First-principles data

According to r2SCAN+rVV10, a (110) slab of Pa<sub>2</sub>Mo in #140 has a surface energy of 1.9 J/m2.
According to r2SCAN+rVV10, Ca<sub>2</sub>MgO<sub>2</sub>Br<sub>2</sub> in #139 has a formation energy of -2.7 eV/atom.
At the r2SCAN level, Pb<sub>2</sub>PdCl<sub>6</sub> in #12 shows a density of 4.88 g/cm³, an energy above competing phases of 31 meV/atom and a cohesive energy of 3.07 eV/atom.
According to r2SCAN+rVV10, AgGaSnS<sub>4</sub> in #82 has a density of 4.26 g/cm³, an energy above competing phases of 37 meV/atom and a cohesive energy of 3.68 eV/atom.
At the PBEsol level, Cu<sub>3</sub>Zn<sub>2</sub>S<sub>4</sub> in #6 shows a formation energy of -0.5 eV/atom.
At the evGW0 level, trisodium oxybromide in #221 shows a calculated band gap of 4.8 eV.
According to r2SCAN, BaSr2PdO5 in Immm has a density of 6.03 g/cm³, an energy above competing phases of 28 meV/atom, a cohesive energy of 4.91 eV/atom and a states at Fermi level of 0.12 per eV per atom.
According to r2SCAN+rVV10, Pb<sub>2</sub>ZnTeO<sub>6</sub> in #225 has a density-of-states mass of the electrons of 0.32 mₑ, an electron mass in the lightest direction of 0.32 mₑ, an electron mass in the heaviest direction of 0.32 mₑ, an electrons' distance to the next band at their edge of 5.00 eV, a density-of-states mass of the holes of 4.71 mₑ and a hole mass in the lightest direction of 1.27 mₑ.
According to r2SCAN, CaPtAl4Si2 in P-3m1 has a density of 4.20 g/cm³, a cohesive energy of 4.52 eV/atom and a states at Fermi level of 0.225 per eV per atom.
According to r2SCAN+rVV10, a (211) slab of tetragonal tin monophosphide has a surface energy of 0.7 J/m2.
According to r2SCAN, a (100) slab of LiLa<sub>2</sub>Rh<sub>2</sub> in #127 (alternative termination) has a surface energy of 0.7 J/m2.
According to r2SCAN, the Pr-Co-Ga compound PrCo₂Ga₅ in Immm has a volume of 17 Å³/atom.
According to r2SCAN+rVV10, against HSE06's band edges, interstitial H in Ca3Sb2 in Pnma has a defect's donor level, below the conduction-band bottom of 1.34 eV, an interstitial hydrogen's acceptor level above the valence-band top of 0.29 eV and a defect's deepest level, from the nearer band edge of 0.29 eV.
At the r2SCAN+rVV10 level, a (001) slab of Rh(AsF<sub>6</sub>)F<sub>2</sub> in #2 shows a surface energy of 0.1 J/m2.
At the DFT code (r2SCAN) level, ZnTe (dopant: As, doping density: 10^19.3/cm³, growth: 1000 °C at anion share 0) shows a log10 of the holes per cm³ of 19.30 and a supersaturation of -0.597 eV.
At the r2SCAN+rVV10 level, Rh<sub>8</sub>Sn<sub>13</sub>Te<sub>12</sub> in #148 shows a formation energy of -0.5 eV/atom.
At the r2SCAN+rVV10 level, the (211) surface of CsAcTe2 in Fm-3m shows an ionization potential of 4.5 eV.
At the r2SCAN+rVV10 level, gallium monoiodide in #225 shows a calculated least direct gap of 1.45 eV.
At the r2SCAN level, CoTaTe2 in P3m1 shows a magnetic moment of 0.0 μB/atom.
At the Quantum ESPRESSO (PBE, equivalent core) level, the H<sub>3</sub>C–Si(μ-CH<sub>2</sub>)Si–OH dimer structure strained by −1% shows a O 1s shift of 0.22 eV and a Si 2p shift of the left atom of 0.68 eV.
According to r2SCAN, a (11-21) slab of Ca<sub>2</sub>RhSi<sub>3</sub> in #191 has a surface energy of 1.1 J/m2.
At the DFT code (r2SCAN) level, GaAs with 25% AlAs, doped with 10^18.6 cm⁻³ Be and 10^17.55 cm⁻³ Te, grown at 400 °C with anion share 1 and 10^−1 bar of hydrogen, annealed at 400 °C (remark: in holes, at the solubility limit) shows a log10 of the doping limit per cm³ of 18.55.
At the r2SCAN level, LaTh2SbO4 in P4/mmm shows a magnetic moment of 0.0 μB/atom.
At the r2SCAN+rVV10 level, a (0001) slab of ThIr<sub>3</sub>Ge<sub>2</sub> in #191 shows a surface energy of 2.1 J/m2.